Computed values

H interstitial in amorphous In-Si-O (In:Si = 5:1), 155-atom sample no. 4, Fermi level at the conduction band minimum, against ½H2; r2SCAN meta-GGA (remark: a learned potential made the glass; not checked against measurements; the trap may ionise in a larger cell; includes a lasting rearrangement of the glass); defect formation energy at the lowest-energy site (q = -1, OH beside two trapped electrons): 0.16 eV
amorphous Ga-Zn-O with Ga:Zn = 5:1, O atom (bonded to 3 Ga and 1 Zn at 1.87 to 2.12 Å), defect-free, quenched sample 4; LAK on r²SCAN geometries (remark: such values missed their lab check; a learned potential made the glass); electric quadrupole coupling constant C_Q of the O-17 nucleus: -2.19 MHz
Al4Sb3As in P-43m, P on Al's site, an ordered alloy; DD-RSH-CAM; d<sub>NN</sub>(P–Sb) at q = 0: 2.60 Å; P off-site displacement, q = 0: 0.11 Å
SiHF<sub>3</sub>(ads) → SiHF<sub>2</sub>(ads) + F(ads) on Ti<sub>5</sub>Si<sub>3</sub>(0001) with mixed Si/Ti termination; rev-vdW-DF2 (remark: not checked against measurements; the program warned about an electronic state); energy of reaction with all species adsorbed separately: -1.14 eV
α-aluminum(III) oxide in R-3c, F–H defect pair (F<sub>O</sub>–H<sub>i</sub>), net spin 1 μB at charge -1 and 0 μB at charge -2, in a metastable form at charge -1; r2SCAN meta-GGA (remark: one charge is never the lowest (negative U); it has rearranged away from the named sites; from an extrapolated curve; such barriers missed their lab check, and real ones can be far lower); E<sub>b</sub> (Marcus), electron capture, q = -1: 0.22 eV; Marcus barrier for hole capture in charge state -2: 2.39 eV
a-SiC:H (42 at.% H, Si<sub>40</sub>C<sub>44</sub>H<sub>60</sub>), reaction Si-C + CH3OH → Si-OCH3 + H-C of one molecule with one Si-C bond, at one 1.86 Å bond picked as typical, with the attacked Si bonded to 1 H and 3 C, and the leaving C to 4 Si at angles of 95°, 104° and 109° to the bond, with the molecule beside it, before it reacts; r²SCAN+rVV10 (remark: the glass is a bond-switching model); distance of the departing carbon atom from the attacked silicon atom: 1.86 Å; d(Si–O) between the attacked atom and the O from the molecule: 5.42 Å; separation between the incoming molecule's O and the transferred H: 0.97 Å; leaving C–transferred H separation: 6.28 Å
gaseous Si(iPr)3, name: triisopropylsilicon; binary-encounter-Bethe (BEB) theory on Hartree-Fock orbitals with an ωB97M-V threshold (remark: this method missed its lab check); maximum total electron-impact ionization cross section: 27.8 Å²
a Si dangling bond (backed by two O and one Si) near the interface of SiO2 on Si(110), 1.4 Å into the amorphous SiO2 from interface 1, total charge 0, reaction: Si• + NH3 → Si-NH2 + H; HSE06 hybrid DFT (remark: one path at one site in one model; the bonds that change differ from those named; the released atom ends up bonded, not free; only one step of a longer route, starting from an intermediate; not checked against measurements); transition-state energy relative to the isolated neutral dangling bond and gas-phase NH<sub>3</sub>: 0.51 eV
hafnium zirconate (HfZrO<sub>4</sub>) in Pc, Si–Ta defect pair (Si<sub>Hf</sub>–Ta<sub>Hf</sub>), polar orthorhombic phase, Hf and Zr in alternate (001) planes, charge 0, spin 1/2, about C1 symmetry, nucleus: Si with 4 O at 1.64 to 1.69 Å, part of the defect, 4.16 Å from the atom with the most spin; HSE06 hybrid DFT (remark: this charge is never the stable one; the isotropic part lacks core polarization); isotropic part of the ²⁹Si hyperfine tensor: -0.04 MHz; A<sub>dip</sub>(²⁹Si) (A∥ = A<sub>iso</sub> + 2A_dip): -0.20 MHz
single Ag adatom supported on a MoSe<sub>2</sub> monolayer sheet; r²SCAN+rVV10; d<sub>TS</sub>(ad–Se), shortest, lowest-barrier hop: 2.74 Å; height above the topmost atom of the clean surface at the saddle point of the lowest-barrier hop: 2.17 Å; Bader partial charge at the lowest-barrier hop's transition state: 0.17 e; magnitude of the adatom's Hirshfeld spin moment at the transition state of the lowest-barrier hop: 0.49 μ_B
dissociation H<sub>2</sub>O<sub>2</sub>* → OOH* + H* on the Mo(110) surface precovered with 1.1 toluene molecules per nm², 1.75 nm² cell; rev-vdW-DF2 (remark: this method missed its lab check on clean surfaces' barriers; only an estimate, as no saddle converged; a reactant or product has no intact minimum); saddle-point energy with respect to the gaseous reactant: -0.80 eV
IGZO (ZnInGaO<sub>4</sub>) in R3m, Sr substitutional on Zn (Sr<sub>Zn</sub>), ordered model, neutral, 1e20 defects/cm³, averaged over directions; PBEsol (partly with r²SCAN force constants) + T-matrix and Boltzmann transport (remark: the same calculation in r2SCAN missed its lab check; the real, disordered material conducts heat much less well; probably a little high, from the phonon mesh); lattice thermal conductivity reduction at 300 K: 33 %; 300 K thermal resistivity rise due to defects: 21 m K/kW
hydroxylated m-HfO<sub>2</sub>(-111) surface (OH coverage: 2.3 nm⁻² terminal, 2.3 nm⁻² bridging), band of the antisymmetric C-H stretch of CH3 bonded to Al and Hf (one mode per cell) at the reacting site after the step O-H* + AlMe3 → O-AlMe2* + CH4, 1.3 nm² cell; DFT (PBEsol) (remark: such values missed their lab check in r2SCAN+rVV10; the product may have lower forms); harmonic vibrational frequency: 3044 cm^-1
V_O near the HfSiO<sub>4</sub>/Si(001) interface, 4.4 Å into the amorphous HfSiO4 from interface 2, the lower (001) face of Si against HfSiO4, at a site bonded to 1 Hf + 2 Si; r2SCAN meta-GGA (remark: one site in one model; shallow levels aren't counted; includes a wider rearrangement of the stack); q for all E<sub>F</sub> within the Si band gap: 0.00 e
gas-phase dissociation VEt3(OH)⁻ → VEt2(OH)⁻ (rearranged) + C2H5; ωB97M-V//ωB97X-D3(BJ) (remark: not checked against measurements); dissociation energy at 0 K: 2.53 eV
Ni impurity at the fcc-Cu Σ13(431)[-111] STGB, substituting for Cu 2.8 Å from the boundary plane, one solute atom per 0.98 nm²; r2SCAN meta-GGA (remark: this method missed its lab check); energy of the segregated solute minus that of the solute on a substitutional site in bulk Cu: 0.05 eV
wurtzite gallium mononitride, As–Fe defect pair (As<sub>N</sub>–Fe<sub>Ga</sub>), charge +1, spin 2, about C3v symmetry, nucleus: Ga with 3 N at 1.92 to 1.93 Å and 1 As at 2.32 Å, 3.83 Å from the atom with the most spin, mean of 3 alike; r²SCAN on HSE06 geometries (remark: may be spin-contaminated; the isotropic part lacks core polarization; in a test radical the isotropic part was over 25% off the all-electron value); ⁶⁹Ga isotropic hyperfine coupling: 7.30 MHz; anisotropic part (A∥ − a<sub>iso</sub>)/2 of the ⁶⁹Ga hyperfine interaction: 1.39 MHz
Si<sub>2</sub>Cl<sub>6</sub> on freestanding 1L-WSe<sub>2</sub>, coverage 0.66 per nm², intact; r²SCAN+rVV10; Q<sub>Bader</sub>(adsorbate), net: -0.02 e; vacuum energy level shift on adsorption: -0.06 eV
bare Ir(111), ordered monolayer of C6H6O (R-OH → RO* + ½ H2, R = phenyl), 4.49 molecules per nm², 2 per cell; optB88-vdW on rev-vdW-DF2 geometries (remark: this kind of calculation missed its lab check; such changes were mostly too negative; noisy by about 0.05 eV); work function difference (coated minus uncoated): -1.33 eV
HNMe2 adsorbed on amorphous Si3N4 with 4.3 F and 4.3 NH per nm², coverage 0.86 per nm², intact; HSE06-D3//r²SCAN+rVV10 (remark: not checked against measurements; one small patch, and a learned potential made the glass; the surface is metastable, as it has a lower form); adsorption energy (negative if bound): -1.08 eV
the reactant complex of the gas-phase protolysis Al(CH3)F2 + HF → AlF3 + CH4, singlet; ωB97X-D3(BJ); r_Al–C (bond cleaved in the reaction): 1.93 Å; MBO(Al–C) for the bond broken during the reaction: 1.12; r_H–F (bond cleaved in the reaction): 0.95 Å; MBO(H–F) for the bond broken during the reaction: 0.87; r_Al–F (bond formed during the reaction): 2.05 Å; Mayer bond order of the Al–F bond formed in the reaction: 0.35
in-plane migration of the substitutional Ru plus Al-site vacancy pair along the Σ3 (111)[1-10] symmetric tilt boundary of RhAl with the CsCl structure; DFT (PBEsol) (remark: not checked against measurements; the defect's lowest form includes an antisite, and might come apart; a path might leave an antisite behind; not relaxed in its magnetic state; a lower path may exist); migration energy along [1-10]: 2.29 eV; migration energy along [11-2]: 2.29 eV; lowest-direction migration energy relative to bulk: -1.18 eV; migration barrier in the easiest direction minus the bulk's, plus the segregation energy: -2.82 eV
clean (010) face of orthorhombic NiSi (Pnma, shortest axis b), Hf atom (bonded to 4 N, and to Si and Ni of the surface) of intact adsorbed Hf(NMe2)4, coverage 0.44 per nm²; PBEsol ΔSCF on r²SCAN+rVV10 geometries (remark: its lab check passed, but had no case like this; the thin slab distorts; the surface is metastable, as it has a lower form; partly dissociated, with a bond stretched by over 18%; its calibration, in a metal, may not carry over; less sure for a transition metal in a compound); BE(Hf 4f7/2) relative to the Fermi edge with single-line experimental calibration: 15.60 eV
niobium trialuminide (NbAl<sub>3</sub>) in I4/mmm, D022 structure, in tension along [100], other stresses relaxed; DFT (PBEsol) (remark: past the first instability in r2SCAN); true tensile stress at 15% strain: 21.7 GPa; true tensile stress at 15.6% strain: 21.3 GPa; true tensile stress at 16.2% strain: 20.3 GPa; true tensile stress at 17.5% strain: 2.50 GPa